First-principles data

formula  symmetry  method  remark  E_f [eV per atom]
TaCu  P-6m2  HSE  -  0.32
VAu₅  No. 10  vdW-DF-cx  doubtful: it includes the strain energy of another functional's geometry  0.03
TiPtAl5  P4/mmm  HSE  doubtful: it includes the strain energy of another functional's geometry  -0.62
LaZnInGa₂  No. 44  GGA-PBEsol  -  -0.48
Si₄GePd₃  No. 146  HSE  doubtful: it includes the strain energy of another functional's geometry  -0.12
Al2In2SnO8  C2/m  PBEsol+D3  -  -2.17
RbY₂TlTe₄  No. 187  HSE  doubtful: it includes the strain energy of another functional's geometry  -1.44
Cd₃Mg₂S₄Te  No. 160  PET-MAD-S 1.6 (machine-learned potential)  -  -1.04
Ag₃TiF₇  No. 160  PET-MAD-S 1.6 (machine-learned potential)  -  -2.32
Ni₂AuCu₃  No. 123  HSE  -  0.10
MgHgZnSe₃  No. 8  GGA-PBEsol  -  -0.68
BSeF  No. 38  RPA@r2SCAN  -  -1.30
Sr3Hf2PbO9  P-3m1  SevenNet-l3i5 (machine-learned potential)  -  -2.79
MgAu₂GeO₄  No. 82  MS2  doubtful: it includes the strain energy of another functional's geometry  -1.08
MgLi₂SbS₄  No. 121  HSE  -  -0.93
Mg₄IrCuSn₂  No. 187  rVV10  -  -0.22